Simulation summary

With PBEsol+DMFT, we obtain for Mo2IrO6 (space group No. 164) (external pressure of 10 GPa) (remark: not the ground state) a largest screened d-shell local moment in the paramagnetic phase of 1.834 μ_B and a highest instantaneous on-site magnetic moment of the d electrons of 2.170 μ_B.
With PBEsol+DMFT, we obtain for VPdCoNi (space group No. 47) a largest screened d-shell local moment in the paramagnetic phase of 0.347 μ_B, a highest instantaneous on-site magnetic moment of the d electrons of 1.942 μ_B and a ratio of the quasiparticle effective mass to the band mass of 1.470.